First-principles data

| crystal | space group | system | theory | remark | result |
|---|---|---|---|---|---|
| single Sb atom adsorbed at the B step edge (triangular microfacet) of Ir(111) | - | - | transition-state theory on RPBE with r²SCAN+rVV10's prefactor | the same calculation in r2SCAN+rVV10 missed its lab check on barriers | step-edge diffusion hop rate per path along the lower side of the step at 25 °C 180 s⁻¹; step-edge diffusion hop rate per path along the lower side of the step at 100 °C 17000 s⁻¹; step-edge diffusion hop rate per path along the lower side of the step at 250 °C 3.3e+06 s⁻¹; step-edge diffusion hop rate per path along the lower side of the step at 400 °C 5.9e+07 s⁻¹ |
| a single Mg adatom at a close-packed step of Nb(110) | - | - | transition-state theory on PBEsol | the same calculation in r2SCAN+rVV10 missed its lab check on barriers; only a scale, as the barrier is under 3 kT | adatom jump rate per path on the terrace at 100 °C 9.9e+10 s⁻¹; adatom jump rate per path on the terrace at 250 °C 2.2e+11 s⁻¹; adatom jump rate per path on the terrace at 400 °C 3.5e+11 s⁻¹ |
| amorphous oxide of In and Ga in the atomic ratio 1:5 | - | O atom (bonded to 3 In and 1 Ga; 2.79 Å from the defect) at an O vacancy holding two H (charge 0; as two H on metals; the missing O was bonded to 1 In and 2 Ga; nearest metals Ga at 2.0 Å, In at 2.0 Å, Ga at 2.4 Å, Ga at 3.0 Å and Ga at 3.2 Å) | HSE06 on r²SCAN geometries | such values missed their lab check; a learned potential made the glass | C_Q(¹⁷O) 3.40 MHz |
| amorphous oxide of In and Zn in the atomic ratio 1:2 | - | Zn atom (bonded to 4 O; 3.42 Å from the defect) at an O vacancy (charge 0; the missing O was bonded to 4 Zn; nearest metals Zn at 1.4 Å, Zn at 1.6 Å, Zn at 1.7 Å, Zn at 2.3 Å and Zn at 3.1 Å) | HSE06 on r²SCAN geometries | such values missed their lab check; a learned potential made the glass | ⁶⁷Zn quadrupole coupling constant (C_Q) -6.3 MHz |
| cubic ZrN | Fm-3m, #225 | interstitial boron, B replaces N and the displaced N goes off-lattice (lowest-energy site), 1 N neighbours, vs. α-rhombohedral B | PBEsol on rescaled r²SCAN geometries | not checked against measurements | energy of solution ΔE_sol (ZPE not included) 3.86 eV |
| substitutional Si on an Al site near the amorphous Al2O3/amorphous SiO2 interface | - | z = 1.7 Å into a-Al2O3 (z = 0 at interface 2), bonding neighbors: 4 O | HISS | one site in one model; shallow levels aren't counted; includes a wider rearrangement of the stack | equilibrium trap charge state with EF at Ev of a-Al2O3 1 e; q(EF = E_CBM), a-Al2O3 -1 e |
| β-Si3N4(0001) functionalized with NH2 at 6.0/nm² and NH at 6.0/nm² | - | band of the Si-N stretch of NH2 bonded to Si (mixed with the motion of the slab's own bonds; one mode per cell) at the reacting site before the step N-H* + SiHCl3 → N-SiHCl2* + HCl, 1.5 nm² per periodic cell | GGA-PBEsol | not checked against measurements; rough, from few k-points | infrared band strength per cell, summed over the two in-plane axes 160 km/mol |
| 3C-SiC | - | tungsten substituting for silicon, 3C polytype, charge +1, spin 1/2, about D2d symmetry, nucleus: Si with 4 C at 1.88 to 1.89 Å, 4.36 Å from the atom with the most spin, mean of 4 alike | DD-PBE0 on HSE06 geometries | the isotropic part lacks core polarization | A_iso(²⁹Si) -1.50 MHz; anisotropic part b of the silicon-29 hyperfine interaction (where A∥ = a + 2b) -0.20 MHz |
| cubic NiSi2 | Fm-3m, #225 | Cu randomly substituted for Si, concentration 18% on the silicon sublattice, 12.1 per 100 sites overall | GGA-PBEsol | - | density of states at the Fermi level 0.31 states/(eV atom) |
| α-quartz SiO2(0001) slab with geminal silanols at 9.7 per nm² | - | band of the bend of OH bonded to Si (the higher in wavenumber of 2 such; 3 modes per cell) at the reacting site after the step O-H* + HfCl4 → O-HfCl3* + HCl, 1.4 nm² per periodic cell | r²SCAN+rVV10 | the product may have lower forms | portion of the band attributable to the stated motion 69 % |
| reaction Pt(CH3)3(Cp)* → Pt(CH2)(CH3)2(Cp)* + H* on Si-terminated PtSi(011) (axes b < a < c) precovered with 15.8 Si per nm² | - | slab cell with a surface area of 1.58 nm² | harmonic transition-state theory on r²SCAN+rVV10//rev-vdW-DF2 | the same calculation in rev-vdW-DF2 missed its lab check on clean surfaces' barriers; the search may have missed a lower arrangement of the layer; may be too fast, as any rise to the separated fragments isn't counted | log₁₀ of the forward rate constant kf (s⁻¹) at 200 °C -6.9; log₁₀ of the forward rate constant kf (s⁻¹) at 300 °C -3.5; log₁₀ of the forward rate constant kf (s⁻¹) at 400 °C -1.1; log10 of the reaction probability per incident gas molecule at 300 °C -15.9 |
| α-Al2O3 | - | defect pair of zirconium substituting for aluminum and chlorine substituting for oxygen, charge +1, spin 1/2, about C1 symmetry, nucleus: O with 3 Al at 1.80 to 1.96 Å and 1 Zr at 2.02 Å, 2.02 Å from the atom with the most spin | r²SCAN on HSE06 geometries | in a test radical the isotropic part was over 25% off the all-electron value | ¹⁷O isotropic hyperfine coupling constant -4.31 MHz; ¹⁷O dipolar hyperfine coupling T (A∥ = a_iso + 2T) -6.13 MHz |
| supported Re cluster (4 atoms) on clean TiO2(110) in the rutile structure | - | without surface reaction | rev-vdW-DF2 | the same calculation in r2SCAN+rVV10 missed its lab check; rests on an intact structure that is metastable against reacting with the surface; depends on the slab's thickness | energy of the non-flat (heaped or upright) geometry referenced to the flat-lying geometry -0.02 eV |
| alpha-GaN | - | defect pair of phosphorus substituting for nitrogen and lithium substituting for gallium, charge -2, C3v symmetry, local vibrational mode: the 2nd highest of 7, mostly of atoms other than the defect's Li, 2-fold degenerate | PBEsol at r²SCAN's lattice | may lie within the host's longitudinal optical band | vibrational frequency in the harmonic approximation 737 cm-1 |
| near-interface V_Ga at SiO2/GaN(1-100) | - | 6.2 Å deep in GaN, measured from interface 2, 4-fold coordinated by N | TASK | one site in one model; one charge is only metastable; the defect moves or rebonds away from this site; a broken-symmetry spin state; the same calculation in HSE06 missed its lab check | thermodynamic charge transition level ε(+2/+1) referenced to the GaN valence band maximum -0.32 eV |
| MoF6* → MoF5* + F* on the Si-terminated Mo5Si3(110) surface | - | - | harmonic transition-state theory on rev-vdW-DF2 | this method missed its lab check on barriers; the saddle is mainly another motion than the bond's breaking; further bonds break past the saddle | log₁₀ of the forward rate constant kf (s⁻¹) at 200 °C 7.6; log₁₀ of the forward rate constant kf (s⁻¹) at 300 °C 8.5; log₁₀ of the forward rate constant kf (s⁻¹) at 400 °C 9.1; log₁₀(k_−1/s⁻¹), reverse step, per site with θ = 1 for each reacting adsorbate, T = 300 °C -2.3; log10 of the reaction probability per incident gas molecule at 300 °C 0.0 |
| a-InGaZnO4 functionalized with OH at 6.9 groups/nm² | - | C atom (bonded to 3 H and N; one of 6 alike) of intact adsorbed In(NMe2)3, surface coverage 0.86 nm⁻² | PBEsol ΔSCF on r²SCAN+rVV10 geometries | not checked against measurements; one small patch, and a learned potential made the glass; the surface is metastable, as it has a lower form | core-level C 1s binding-energy shift (relative to C bonded to 3 H and N in gaseous In(NMe2)3) -0.44 eV |
| ordered Hf0.5Zr0.5O2 | Pc, #7 | defect pair of nitrogen substituting for oxygen and lanthanum substituting for zirconium, polar orthorhombic phase, Hf and Zr in alternate (001) planes, charge +1, spin 1/2, on the O site with 2 Hf and 2 Zr at a mean 2.19 Å, about C1 symmetry, nucleus: O with 2 Hf at 2.15 to 2.36 Å and 2 Zr at 2.20 to 2.36 Å, 2.54 Å from the atom with the most spin | r²SCAN on HSE06 geometries | - | ¹⁷O nuclear quadrupole coupling e²Qq/h -0.56 MHz; atomic spin population (Voronoi partitioning) 0.046 electrons |
| hexagonal Pd2Si | P-62m, #189 | interstitial boron, secondary low-lying site, B bonded to 6 Pd and 2 Si, Si sublattice distorted off its ideal sites, 1.06 Å from the nearest unrelaxed Si site | r2SCAN meta-GGA | not checked against measurements | energy relative to the most stable r2SCAN site (B with 2 Si and 3 Pd neighbors) excluding zero-point energy 0.11 eV |
| wurtzite AlN | P63mc | Zn on Al's site next to Zr on Al's site, charge -1, spin 1/2, about Cs symmetry, nucleus: N with 3 Al at 1.84 to 1.87 Å and 1 Zr at 2.13 Å, 2.13 Å from the atom with the most spin, mean of 2 alike | r²SCAN on HSE06 geometries | - | ¹⁴N quadrupole coupling constant e²qQ/h -0.70 MHz; atomic spin population (Voronoi partitioning) 0.048 electrons |
| monoclinic ZrO2 | P21/c | C on O's site next to Ge on Zr's site, charge -1, spin 1/2, on the O site with 4 Zr at a mean 2.21 Å, about C1 symmetry, nucleus: Zr with 6 O at 2.07 to 2.29 Å and 1 C at 2.50 Å, 2.5 Å from the atom with the most spin | HSE06 hybrid DFT | this charge is never the stable one; the isotropic part is numerically unsure by about 3 MHz; the isotropic part lacks core polarization | isotropic ⁹¹Zr HFCC -9.19 MHz |
| fluorinated m-HfO2(-111) (18.3 F/nm²) | - | recoil ejection of HfF from the surface, outward normal recoil direction for the entire HfF unit, held by 4 Hf-O and 4 Hf-F bonds to the surface, Hf 2.02 Å below the uppermost atom, 1.31 nm² slab at 0 K | r²SCAN molecular dynamics | not checked against measurements; it probably comes clear as an ion, and the cost of making it neutral is counted; may be off, as the trajectory didn't conserve energy well | estimated asymptotic outward kinetic energy of HfF3 for an initial recoil energy of 12.42 eV 0.21 eV |
| Si(100)-(2×1), with one Br on each dimer atom | - | one impact of a neutral 5 eV Cl atom, incident along the normal, on a line that passes 0.93 Å from Br 2.1 Å above the top and 0.70 Å from Si at the top, slab at 0 K, at the moment of the greatest force on the projectile | RPBE on r²SCAN geometries | not checked against measurements; one trajectory, not a mean | relative potential energy (reference: substrate at rest, projectile far from the surface) 2.82 eV |
| Al_In + F near the interface of amorphous HfO2 on amorphous In2O3 | - | z = 3.0 Å into amorphous In2O3, with z = 0 at interface 1 | HSE06 hybrid DFT | one site in one model; this method missed its lab check | A_iso(17O) of the atom with the highest spin population, q = 0 -73.7 MHz |
| GaP (110) surface, no adsorbates | - | etch step *GaCl + HCl(g) → *GaCl-Cl + H (on 1 P), where Cl is shared with Ga (HCl splitting its H-Cl bond; once the site has reacted with 1 HCl), 1.25 nm² slab cell | HSE06-D3(BJ)//r²SCAN+rVV10 | not checked against measurements | ΔE_ads before reaction (negative if bound) -0.75 eV; reaction energy from the separated reactants to the product -0.48 eV |
| hexagonal La2O3 | - | chromium substituting for lanthanum, charge 0, spin 3/2, about Cs symmetry, nucleus: La with 7 O at 2.34 to 2.74 Å, 3.38 Å from the atom with the most spin, mean of 3 alike | HSE06 hybrid DFT | hardly checked against measurements for such a metal; the isotropic part lacks core polarization | ¹³⁹La Fermi contact hyperfine coupling 10.0 MHz; axial component T of the ¹³⁹La A-tensor (A∥ = a_iso + 2T) 0.62 MHz |
| rutile SnO2 | - | osmium substituting for tin, charge +1, spin 3/2, about D2h symmetry, nucleus: Sn with 6 O at 2.05 to 2.12 Å, 3.72 Å from the atom with the most spin, mean of 4 alike | HSE06 hybrid DFT | - | atomic spin population (Voronoi partitioning) 0.003 electrons; site-projected net spin of s character (PAW sphere) 0.001 electrons; net p-electron spin within the atom's projector augmented-wave sphere 0.001 electrons; integrated d spin density inside the atomic PAW sphere 0.002 electrons; f component of the site's PAW-sphere spin magnetisation 0.001 electrons |
| an extra W atom in organosilicate glass (SiCOH) with one methyl group to each Si | - | charge +1, Fermi level at mid-gap, mean over cells' lowest sites | PBEsol on r²SCAN geometries | not checked against measurements; the glass is a bond-switching model | solution energy referenced to bulk W 5.73 eV; solution energy relative to an isolated W atom -3.42 eV |
| amorphous oxide of Ga and Zn in the atomic ratio 5:1 | - | O atom (neighbours Ga at 1.85 Å (which has 4 O), Ga at 1.87 Å (4 O), Ga at 2.03 Å (4 O); 2.97 Å from the defect) at an O vacancy (charge +2; the missing O was bonded to 3 Ga and 1 Zn; nearest metals Ga at 1.9 Å, Zn at 2.4 Å, Ga at 2.4 Å, Ga at 2.5 Å and Ga at 3.2 Å) | r²SCAN with a full core hole | such values missed their lab check; a learned potential made the glass | oxygen K-edge absorption threshold shift ΔE relative to the same atom in the absence of the defect 0.55 eV; shift of the intensity-weighted mean energy of the O K-edge absorption vs. the same atom with the defect absent 0.67 eV |
| an extra Y atom in amorphous AlN | - | Fermi level at mid-gap | r²SCAN+rVV10 on r²SCAN geometries | not checked against measurements; a learned potential made the glass | energetically favored charge state 1 e |
| rutile TiO2 supercell (16 formula units) with 1 Pb and 2 Ta substituting for Ti atoms | - | energetically most favorable arrangement found, stress-free (P1), referred to the ideal rutile cell with a ≤ b | DFT-LDA | the same calculation in r2SCAN+rVV10 missed its lab check; the rutile cell can't hold a distortion that may lower it; the cell is polar, so this may be a frozen ferroelectric's response; undoped rutile TiO2 comes out much too soft | soft-mode frequency along the a axis 32 cm-1; soft-mode frequency ωs in the b direction 32 cm-1; frequency of the c-polarised soft phonon 51 cm-1 |
| Hf(NEtMe)4 adsorbed on hydroxylated bixbyite In2O3(111), with 3.4 bridging OH per nm² | - | adsorbed as the whole molecule, 0.56 per square nanometre | HSE06-D3//r²SCAN+rVV10 | not checked against measurements; at best metastable, as a reacted form is lower in r2SCAN+rVV10; a bond of the surface opens | adsorption energy E_ads (negative = exothermic) -1.99 eV |